Computed values

HSE06+D3 gives a sheet of BSe (Fmm2) (1 layer) a calculated band gap of 3.5 eV.
GGA-PBEsol gives Ti4ZnGa11 (P4mm) a density of states within about 0.4 eV of the Fermi level of 0.311 states/eV per atom, a shear modulus (Hill average) of 74.18 GPa, a Young's modulus (Hill average) of 182.3 GPa, an elastic constant C11 of 211.3 GPa, an elastic constant C12 of 70.53 GPa and an elastic constant C13 of 60.26 GPa.
r2SCAN meta-GGA predicts that substitutional Rb on the K site in Cu1 K1 O1 (I4/mmm) (1 in 12) has a substitution energy of 0.1 eV.
HSE06 hybrid DFT predicts that a Nb-on-vanadium substitution (Nb(V)) (4-fold site) in Sc2VO5 (I-4) (sublattice concentration 1/5) has a calculated gap between filled and empty levels of 0.497 eV, a net spin moment of the cell of 5 μB and a largest spin moment on one atom of 1.228 μB.
BEEF-vdW gives CoNiZnGe (F-43m) a density of states within about 0.2 eV of the Fermi level of 0.626 states/eV per atom, a mean Fermi velocity of 3.892 10⁵ m/s, a spin polarisation near the Fermi level of -26.86 % and a largest spin moment on one atom of 0.713 μB.
SG4 predicts that Sc3Ir2Zn(110) (P4/mmm) (4.5 Å slab) (remark: doubtful) has a density of states within about 0.2 eV of the Fermi level of 0.551 states/eV per atom.
GGA-PBEsol gives a neutral Al-on-Cu antisite in Ti3CuAl2 (P2/m) (24-atom cell) a density of states within about 0.4 eV of the Fermi level of 0.922 states/eV per atom.
r2SCAN meta-GGA predicts that Ca2Sc2Sb2P(100) (I4/mmm) (9.7 Å slab) has a mean distance to the nearest neighbour of 2.724 Å, a distance between the film's outermost nuclei of 8.205 Å and a shortest distance between two atoms of 2.434 Å.
DFT-LDA gives TaIr2Ga(100) (I4/mmm) (4.0 Å slab) (remark: doubtful: it includes the strain energy of another functional's geometry) a surface energy of 2.8 J/m2.
r²SCAN+D3(BJ)-ATM gives CaSc4Pd5(110) (P4/mmm) (4.7 Å slab) a density of states within about 0.2 eV of the Fermi level of 0.658 states/eV per atom.
GGA-PBEsol predicts that ordered BaCoSi0.75Ge0.25 (I4mm) has a calculated band gap of 0.0 eV.
r²SCAN+SOC predicts that MgLa2Zn4Si3 (C222) has a density of states within about 0.4 eV of the Fermi level of 0.302 states/eV per atom.